| Compound | Space group | System | Theory | Remark | Substitution energy E_sub [eV] |
|---|---|---|---|---|---|
| tetragonal HfZrGe₂O₈ | I4̄m2, no. 119 | Sb_Ge defect (site 1 of 2), 1 in 6 | PBE | doubtful: it includes the strain energy of another functional's geometry | 3.7 |